| crystal | symmetry | functional | energy separation between the spin-up and spin-down valence band maxima [eV] | energy separation between the spin-up and spin-down conduction band minima [eV] |
|---|---|---|---|---|
| rhombohedral TlBe₂NpCl₈ | #148 | r2SCAN+U | 0.91 | 0.82 |
| NaCaUCl6 | P-31c | r2SCAN+U | 3.07 | 0.44 |